DFT (r2SCAN) run on YAuZn₄ in P-6m2 finished: NN Zn–Zn separation = 2.59 Å, NN Au–Zn separation = 2.65 Å, NN Y–Au separation = 3.04 Å
DFT (r2SCAN) run on Sr2PdAg3 in Pmm2 finished: NN Pd–Ag separation = 2.69 Å, NN Ag–Ag separation = 2.72 Å, NN Sr–Pd separation = 3.27 Å, NN Sr–Ag separation = 3.29 Å
DFT (r2SCAN) run on Ni2Cu2Zn7 in Imm2 finished: NN Cu–Zn separation = 2.43 Å, NN Ni–Zn separation = 2.45 Å
DFT (r2SCAN) run on WFe₂P₁₂ in Pbcn finished: NN Fe–P separation = 2.15 Å, NN P–P separation = 2.23 Å, NN W–P separation = 2.48 Å
DFT (r2SCAN) run on TiIrAu in C2/m finished: NN Ti–Ir separation = 2.54 Å, NN Ti–Au separation = 2.82 Å
DFT (r2SCAN) run on Mn2TiGe in Fm-3m finished: NN Mn–Ge separation = 2.63 Å, NN Mn–Ti separation = 2.63 Å
DFT (r2SCAN) run on LaSc₅Zn₆ in Immm finished: NN Sc–Zn separation = 2.81 Å, NN La–Zn separation = 3.10 Å
DFT (r2SCAN) run on Sr₄Ca in C2/m finished: NN Sr–Ca separation = 4.15 Å